First-principles data

According to PBEsol, Cu2HgS2SeSiTe (P1) (under biaxial strain of -4.5% in the (001) plane) has a reciprocal of the direction-averaged inverse hole effective mass of 0.537 m₀, an energy difference ΔE with respect to the unstrained lattice of 21.28 meV/atom and a ⟨σ_∥⟩ (tension positive) of -3.571 GPa. At the HSE06 level, Ba2BrC2 (C2/c) (lattice fixed to that of Ba2C2I) shows a computed E_gap of 0.0 eV. According to OFR2, Au3Zr (Pmmn) has a computed E_gap of 0.0 eV. According to r2SCAN+D3(BJ), ZrWSnS6 (Cm) (remark: doubtful) has a near-Fermi-level density of states (DOS, window half-width ≈ 0.2 eV) of 0.344 states/eV per atom.